First-principles data

PbCaTi2O6 in R3m; DFT-PBEsol; volume 12 Å³/atom